Calculated properties

RPBE predicts that the (0001) surface of D024 HfPd3 [P63/mmc] (slab: large) has a RPBE-calculated hydrogen adsorption energy ΔE_H* of -0.56 eV, a RPBE E<sub>ad</sub>(CO) of -1.19 eV and a difference in adsorption energy (H minus CO) calculated with the RPBE functional of 0.63 eV.
RPBE gives the (001) surface of Mg3Pd4P [P4/nmm] a RPBE-calculated hydrogen adsorption energy ΔE_H* of 0.10 eV.
RPBE predicts that a (001)-oriented surface of Mg<sub>5</sub>RhPd<sub>5</sub>Pb [P4/mmm, no. 123] has a RPBE-calculated hydrogen adsorption energy ΔE_H* of -0.09 eV, a RPBE-calculated sulfur adsorption energy ΔE_S* of -0.89 eV and a RPBE adsorption energy of H relative to that of S of 0.80 eV.
RPBE predicts that the (0001) surface of CaNi5Pt42 [P-3m1] has a RPBE-calculated hydrogen adsorption energy ΔE_H* of -0.47 eV, a RPBE E<sub>ad</sub>(OH) of 0.15 eV and a difference in adsorption energy (H minus OH) calculated with the RPBE functional of -0.63 eV.
RPBE predicts that a (210)-oriented surface of ZrNiAs [Pnma, no. 62] has a RPBE-calculated hydrogen adsorption energy ΔE_H* of -0.64 eV.
RPBE predicts that a (010)-oriented surface of Y<sub>13</sub>HfGe<sub>7</sub>Se<sub>7</sub> [C2, no. 5] has a RPBE-calculated hydrogen adsorption energy ΔE_H* of -0.03 eV.
RPBE predicts that a (001)-oriented surface of Zr<sub>3</sub>Si<sub>2</sub>As<sub>4</sub> [Pmmn, no. 59] has a RPBE-calculated hydrogen adsorption energy ΔE_H* of -0.23 eV.
RPBE gives a (01-1)-oriented surface of Ag<sub>4</sub>Co<sub>3</sub>ReTe<sub>16</sub> [P-1, no. 2] (slab: large) a RPBE-calculated hydrogen adsorption energy ΔE_H* of -0.12 eV, a RPBE-calculated chlorine adsorption energy ΔE_Cl* of -0.49 eV and a RPBE adsorption energy of H relative to that of Cl of 0.37 eV.
RPBE gives the (10-14) surface of ScHfN2 [R-3m] (slab: large) a RPBE-calculated hydrogen adsorption energy ΔE_H* of -0.03 eV.
RPBE predicts that a (001)-oriented surface of TaRh<sub>2</sub> [Pnma, no. 62] has a RPBE-calculated hydrogen adsorption energy ΔE_H* of -0.36 eV, a RPBE-calculated sulfur adsorption energy ΔE_S* of -1.77 eV and a RPBE adsorption energy of H relative to that of S of 1.41 eV.
RPBE gives a (0001)-oriented surface of Hf<sub>2</sub>ZrIn<sub>2</sub>N<sub>2</sub> [R-3m, no. 166] (slab: large) a RPBE-calculated hydrogen adsorption energy ΔE_H* of 0.17 eV.
RPBE predicts that the (110) surface of Ni3Cu2Al5 [P4/mmm] (slab: large) has a RPBE-calculated hydrogen adsorption energy ΔE_H* of -0.21 eV, a RPBE E<sub>ad</sub>(CH<sub>3</sub>) of 1.04 eV and a difference in adsorption energy (H minus CH<sub>3</sub>) calculated with the RPBE functional of -1.25 eV.
RPBE predicts that a (001)-oriented surface of CdIn<sub>39</sub>Bi<sub>39</sub>O [Pm, no. 6] has a RPBE-calculated hydrogen adsorption energy ΔE_H* of -0.53 eV, a RPBE E<sub>ad</sub>(OH) of 0.33 eV and a difference in adsorption energy (H minus OH) calculated with the RPBE functional of -0.87 eV.
RPBE predicts that the (001) surface of Ni2Rh2Ga3Sn2 [P4/nmm] (slab: large) has a RPBE-calculated hydrogen adsorption energy ΔE_H* of 0.43 eV.
RPBE gives a (108)-oriented surface of Mg<sub>8</sub>TiHg<sub>7</sub> [P4mm, no. 99] a RPBE-calculated hydrogen adsorption energy ΔE_H* of -0.42 eV.
RPBE predicts that a (10-10)-oriented surface of Mo<sub>15</sub>S<sub>19</sub> [P6<sub>3</sub>/m, no. 176] has a RPBE-calculated hydrogen adsorption energy ΔE_H* of 0.16 eV, a RPBE E<sub>ad</sub>(OH) of -0.04 eV and a difference in adsorption energy (H minus OH) calculated with the RPBE functional of 0.20 eV.